When the intermediate in the aqueous oxidation of the Si-Sb bond of SiF3-SbH2 (a cluster model of antimony-doped silicon) by peracetic acid (3 further explicit waters, etchant at 1 mol/L, multistep oxidation; at this point: adduct) is calculated with B3LYP-D4/C-PCM, the r(Si–Sb_leaving) is 2.623 Å, the new Si–O bond length is 1.803 Å and the bond angle between the newly attached and departing groups is 85 degrees. When the intermediate in the aqueous oxidation of the Si-Sb bond of SiF3-SbH2 (a cluster model of antimony-doped silicon) by H2O2 (3 further explicit waters, etchant at 1 mol/L, multistep oxidation; at this point: adduct) is calculated with B3LYP-D4/C-PCM, the r(Si–Sb_leaving) is 2.619 Å, the new Si–O bond length is 1.796 Å and the bond angle between the newly attached and departing groups is 86 degrees.